Computed values

- wurtzite BeO, Zn_{Be}, electrically neutral, 1x10^20 defects/cc: PBEsol (partly with r2SCAN force constants) + T-matrix and Boltzmann transport (remark: the same calculation in r2SCAN missed its lab check) mode-averaged phonon scattering rate at 3 THz due solely to defect-induced mass disorder 3.5 ns⁻¹, mode-averaged phonon scattering rate at 4 THz due solely to defect-induced mass disorder 20 ns⁻¹, mode-averaged phonon scattering rate at 6 THz due solely to defect-induced mass disorder 340 ns⁻¹, mode-averaged phonon scattering rate at 8 THz due solely to defect-induced mass disorder 100 ns⁻¹, mode-averaged phonon scattering rate at 12 THz due solely to defect-induced mass disorder 57 ns⁻¹, mode-averaged phonon scattering rate at 16 THz due solely to defect-induced mass disorder 75 ns⁻¹
- Al(Me-amd)(CH3)2 on Al3Sc(111), mixed Al/Sc termination, Me-amd: N,N'-dimethylacetamidinate: detailed balance with unit sticking on rev-vdW-DF2 (remark: this method missed its lab check on binding energies) common logarithm of the desorption rate coefficient k_des in s⁻¹ at 200 °C 7.6, common logarithm of the desorption rate coefficient k_des in s⁻¹ at 300 °C 9.9, common logarithm of the desorption rate coefficient k_des in s⁻¹ at 400 °C 11.5
- Hf0.5Zr0.5O2 with the monoclinic P21/c structure, Cr acceptors on 6.25% of the cation sublattice, O-site vacancies (1.56%) providing charge compensation, stress-free, Hf15Zr15Cr2O63 SQS supercell, one configuration: r2SCAN+rVV10 (remark: not checked against measurements) minimum pseudocubic lattice parameter 5.110 angstrom, intermediate pseudo-cubic cell parameter 5.170 angstrom, long-axis lattice parameter of the pseudocubic cell 5.293 angstrom
- theta-Al2O3 (C2/m, no. 12), V_{Al}-V_{O} pair, charge +2, spin 3/2, on the Al site with 4 O at a mean 1.77 Å and the O site with 3 Al at a mean 1.83 Å, about Cs symmetry, nucleus: O with 3 Al at 1.75 to 1.85 Å, 2.65 Å from the atom with the most spin, mean of 2 alike: HSE06 (remark: the ground state is unsure) p contribution to the site's PAW-sphere spin magnetisation 0.025 electrons
- the aqueous equilibrium [Hg(H2O)6]²⁺ + SO4²⁻ ⇌ [Hg(SO4)(H2O)5] + H2O, ligand, in any protonation state: sulfate: r2SCAN-D4/SMD//B3LYP-D4 with 12 explicit outer waters (remark: the same calculation in ωB97M-V/SMD missed its lab check; the method's mean absolute error on like measurements is 1.9 log units) log K for binding at 25 °C 2.3
- CH3C/PtSi(011), Si-terminated (axes b < a < c), supercell area of 1.58 nm²: r2SCAN+rVV10//rev-vdW-DF2 (remark: not checked against measurements; the surface itself rearranges; at best metastable in rev-vdW-DF2) average formation energy per adsorbate at a coverage of 5.1 nm⁻², relative to gas-phase CH4 and H2 2.54 eV, average formation energy per adsorbate at a coverage of 8.2 nm⁻², relative to gas-phase CH4 and H2 2.76 eV
- InGaZnO4 (P2/m, no. 10), W_{In}-O_{i} pair, row-ordered Ga/Zn, charge state +3, at the In site coordinated by 6 O (2.17–2.23 Å) and the O site coordinated by 1 Ga (1.94 Å) and 3 In (2.21–2.23 Å): r2SCAN Bader charge of one O atom 2.8 Å from the defect center -1.19 e, Bader charge of one O atom 3.1 Å from the defect center -1.26 e, Bader charge of one In atom 3.1 Å from the defect center 1.96 e, Bader charge of one In atom 3.2 Å from the defect center 1.96 e, Bader charge of one O atom 3.2 Å from the defect center -1.26 e, Zn Bader charge averaged over 2 atoms located 3.3 Å from the center of the defect 1.34 e
- bixbyite In2O3 (Ia-3), C on O's site, charge +4, atom: O with 1 C at 1.29 Å and 2 In at 2.23 to 2.34 Å, 1.3 Å from the defect: r2SCAN (remark: metastable, as the same atoms form a lower defect) O Bader charge q (ground state) -1.27 e, change in O Bader charge relative to the perfect crystal 0.02 e
- CH3C(CH2)NCHC adsorbed on Ni-terminated δ-Ni2Si(100) (axes b < a < c): optB88-vdW//rev-vdW-DF2 (remark: the same calculation in rev-vdW-DF2 missed its lab check; the surface itself rearranges) formation energy referenced to gas-phase CH4, NH3 and H2 5.51 eV
- SiCl2I2* → SiClI2* + Cl* on the Si-terminated CoSi2(111) surface: harmonic transition-state theory on RPBE//rev-vdW-DF2 (remark: the reactant is unbound in this method, so this means little) log10 of the forward rate constant in s⁻¹ at 200 °C 0.7, log10 of the forward rate constant in s⁻¹ at 300 °C 2.9, log10 of the forward rate constant in s⁻¹ at 400 °C 4.5
- the aqueous cleavage of the Hf-O bond of Hf(OH)3-OSi(OH)3 (a cluster model of a silicate of Hf) by HF2⁻, 3 further explicit waters, etchant at 1 mol/L, a path on which the metal first binds the new group: r2SCAN-D4/SMD//B3LYP-D4 (remark: this method missed its lab check; rough, as its top isn't a saddle; the metal has fewer neighbors than in many solids, so may react far more easily than its film; the metal may hold too few waters; ωB97M-V's barriers on metals are below measured ones; forms with a further bridge, which can be much lower, were left out) ΔG‡(25 °C, largest rise from reactants or any earlier minimum) 55.5 kJ mol⁻¹, log10 of the Eyring rate constant per bond (s⁻¹) at 25 °C and 1 M etchant 3.1
- face-centered cubic Ir, Cr_{Ir}-V_{Ir} pair, lowest-energy state along the hop path: r2SCAN (remark: a rival form or path lies close; the same calculation in PBEsol missed its lab check) P_min, lowest principal value of the elastic dipole tensor Pij (P > 0 for expansion) -16.4 eV, second-largest principal component of the elastic dipole tensor (positive if the defect expands the lattice) -16.4 eV, maximum eigenvalue of the elastic dipole tensor Pij (positive = expansive) -15.9 eV
- BH2OC(CH3)(CHC(CH3)(O))* → BHOC(CH3)(CHC(CH3)(O))* + H* on Ru(0001): rev-vdW-DF2 (remark: not checked against measurements) ΔrE for separately adsorbed species -0.18 eV
- silicon–bismuth neutral-atom pair in isolation, head-on impact, CM-frame energies, lowest electronic state obtained: scalar-relativistic CCSD(T) (remark: not checked against measurements; lacks spin-orbit coupling, which matters here) r_min at 1 eV 1.883 angstrom, r_min at 3 eV 1.798 angstrom, r_min at 10 eV 1.619 angstrom, r_min at 30 eV 1.382 angstrom, r_min at 100 eV 1.088 angstrom
- the gas-phase dissociative electron attachment e⁻ + SnFI3 → SnFI2 + I⁻: B2GP-PLYP-D3(BJ)//ωB97X-D3(BJ) (remark: not checked against measurements) thermodynamic threshold energy at 0 K -0.57 eV
- gas-phase dissociative electron attachment e⁻ + MoO2(Me-amd)2 → MoO(Me-amd)2 + O⁻, Me-amd: N,N'-dimethylacetamidinato: r2SCAN-D4//ωB97X-D3(BJ) (remark: not checked against measurements) thermodynamic threshold energy at 0 K 4.04 eV
- one Y atom on free-standing monolayer 1H-WS2 with two neighbouring empty S columns: RPBE on r2SCAN+rVV10 geometries (remark: the same calculation in r2SCAN+rVV10 missed its lab check; a lower state that displaces an atom of the sheet isn't counted) binding energy at the global-minimum site with respect to the free atom, positive if bound 4.47 eV, energy relative to an adatom on the pristine sheet at its deepest site -3.23 eV
- gaseous Ti(allyl)Cl3⁺, doublet, rearranged, cation of: (allyl)trichlorotitanium: ωB97X-D3(BJ) Hirshfeld charge q(Ti) 0.48 e, least positive Hirshfeld partial charge among the chlorine atoms -0.08 e, most positive chlorine Hirshfeld atomic charge 0.19 e, Hirshfeld atomic spin population of titanium 0.91, minimum stockholder (Hirshfeld) spin population at an individual Cl atom 0.00, highest Cl Hirshfeld spin population 0.02
- gas-phase bond cleavage in ReOCl2⁻ yielding ReCl2 + O⁻: ωB97M-V//ωB97X-D3(BJ) (remark: not checked against measurements) ΔE_diss(0 K) 6.95 eV
- Ce-alloyed polar Pca2₁ HfO2 with Ce on 6.25% of cation sites, (001) growth plane, +3% biaxial strain, disorder represented by a single quasi-random Hf30Ce2O64 supercell: r2SCAN+rVV10 (remark: not checked against measurements) a 5.409 angstrom, cell length b 5.197 angstrom, cell parameter c 4.991 angstrom
- gaseous Co(acac)3, name: tris(acetylacetonato)cobalt: ωB97X-D3(BJ) Hirshfeld charge q(Co) 0.32 e, Hirshfeld charge on each acetylacetonato ligand -0.11 e
- R3m InGaZnO4 with 25% of the Zn atoms replaced by Si (3.1×10²¹ cm⁻³), crystal with separate Ga and Zn layers, neutral dopants in a periodic supercell, undoped r2SCAN lattice parameters, without SOC: LAK on r2SCAN geometries (remark: the same calculation in HSE06 missed its lab check) electron effective mass from the plasma frequency 0.861 m0, ħω_p 3.13 eV
- Si0.5Ge0.5(100)-2×1 capped with one Cl per dimer atom, etch step (*Ge)(*GeCl)(*Si)SiCl + Cl2(g) → (*Ge)(*GeCl)SiCl2 + *SiCl (Cl2 breaking the Si-Si back bond), 1.22 nm² supercell: r2SCAN+rVV10 (remark: one random arrangement of the alloy) ZPVE correction to the adsorption energy before reaction 0.01 eV, zero-point correction to ΔEr, infinitely separated reactants to product 0.04 eV
- Ni monomer at a close-packed step on Mo(110): r2SCAN+rVV10 (remark: the slab's magnetism may be an artefact) total-energy difference, adatom at the base of the step minus adatom on the terrace -0.542 eV